Computed values

## TaMo5 [P2/m, No. 10]
PW91 results
mean density of states in a window of roughly ±0.2 eV centred on E_F: 0.524 states/eV per atom

## rutile-type ruthenium(IV) oxide, at 1.5 GPa
WC results
mean density of states in a window of roughly ±0.2 eV centred on E_F: 0.583 states/eV per atom

## ZrNbFe2 [Amm2, No. 38]
DFT-LDA results
mean density of states in a window of roughly ±0.2 eV centred on E_F: 1.185 states/eV per atom
average v_F: 2.282 10⁵ m/s

## D023 zirconium trialuminide [I4/mmm, No. 139]
DFT (PBE) results
mean density of states in a window of roughly ±0.2 eV centred on E_F: 0.271 states/eV per atom

## Cu2CdSnO4 [P-3m1], -0.8% biaxial strain in the (11-20) plane
DFT-LDA results
remark: doubtful: the average over energy may be far from the value at the Fermi level itself, and can even change the other way
mean density of states in a window of roughly ±0.2 eV centred on E_F: 0.530 states/eV per atom

## ZrTiFe2H2 [Amm2, No. 38]
r2SCAN meta-GGA results
remark: doubtful
mean density of states in a window of roughly ±0.2 eV centred on E_F: 0.572 states/eV per atom
DOS spin polarization near E_F: -39.70 %
maximum atom-resolved spin moment: 1.819 Bohr magnetons

## AuCu3-type ScIn3 [Pm-3m, No. 221], -1.5% biaxial strain in the (111) plane
r2SCAN meta-GGA results
mean density of states in a window of roughly ±0.2 eV centred on E_F: 0.473 states/eV per atom
elastic strain energy: 4.103 meV atom⁻¹
average in-plane stress (tensile positive): -1.829 GPa

## Nb4SiCN2 [C2/m]
DFT-LDA results
mean density of states in a window of roughly ±0.2 eV centred on E_F: 0.371 states/eV per atom

## Pt3Fe5 [P4mm], at 12 GPa
DFT (PBEsol) results
mean density of states in a window of roughly ±0.2 eV centred on E_F: 1.066 states/eV per atom
DOS spin polarization near E_F: -6.25 %
maximum atom-resolved spin moment: 2.819 Bohr magnetons

## Cd5ZnP2BiAs [Amm2], +1.5% biaxial strain in the (001) plane
DFT (PBE) results
mean density of states in a window of roughly ±0.2 eV centred on E_F: 0.104 states/eV per atom

## Au2Ga2SSe3 [P3m1, No. 156]
RPBE+D3 results
mean density of states in a window of roughly ±0.2 eV centred on E_F: 0.315 states/eV per atom

## ZrVTi2Si4 [Pmmm]
DFT (PBEsol) results
mean density of states in a window of roughly ±0.2 eV centred on E_F: 0.651 states/eV per atom

## TaPbPCl, 2D form
DFT (PBEsol) results
mean density of states in a window of roughly ±0.2 eV centred on E_F: 0.318 states/eV per atom

## Mn3Fe3Sn2 [P-6m2, No. 187]
DFT-LDA results
mean density of states in a window of roughly ±0.2 eV centred on E_F: 0.995 states/eV per atom
DOS spin polarization near E_F: -17.49 %
maximum atom-resolved spin moment: 2.469 Bohr magnetons

## TaWGe2 [R-3m, No. 166]
DFT (PBEsol) results
mean density of states in a window of roughly ±0.2 eV centred on E_F: 0.855 states/eV per atom
average v_F: 3.782 10⁵ m/s

## MoAlN2 [P4/mmm, No. 123]
DFT (PBEsol) results
remark: doubtful
mean density of states in a window of roughly ±0.2 eV centred on E_F: 0.466 states/eV per atom
average v_F: 5.791 10⁵ m/s